DFT results

Q: What does DFT (LDA) give for an atomically thin sheet of ordered Mg₀.₅Zn₀.₅Cl₂ (C2/m) (N = 2 layers) (remark: doubtful)?
A: The directional harmonic mean hole mass ⟨1/mh*⟩⁻¹ is 0.997 mₑ.

Task: estimate the SevenNet-0+D3(BJ) (machine-learned potential) result for O3 P1 Zn1 (R3).
Answer: enthalpy of formation -1.56 eV atom⁻¹